## CH3C(CH)N adsorbed on Al/Cu-terminated θ-CuAl2(101)
rev-vdW-DF2 results
remark: the surface itself rearranges
shortest C–Al bond length between adsorbate and surface: 1.97 Å
shortest C–Cu bond length between adsorbate and surface: 2.20 Å
shortest N–Al bond length between adsorbate and surface: 1.96 Å
max. C-H bond length (adsorbate): 1.11 Å
longest intra-adsorbate C-C bond length: 1.50 Å
intramolecular C–N bond length of the adsorbed species: 1.43 Å

## CH2OH adsorbate on Al/Cu-terminated η2-CuAl(001) slab (axes b < c < a)
rev-vdW-DF2 results
shortest C–Al bond length between adsorbate and surface: 2.05 Å
shortest O–Al bond length between adsorbate and surface: 1.98 Å
intramolecular C–H bond length of the adsorbed species: 1.10 Å
intramolecular C–O bond length of the adsorbed species: 1.51 Å
intramolecular O–H bond length of the adsorbed species: 0.99 Å

## CH3N(CH3)CH2CH2 adsorbate on Ni2Al3(10-11), Al-terminated
rev-vdW-DF2 results
shortest C–Al bond length between adsorbate and surface: 2.03 Å
shortest N–Al bond length between adsorbate and surface: 2.16 Å
carbon–carbon bond length in the adsorbate: 1.52 Å
max. C-N bond length (adsorbate): 1.51 Å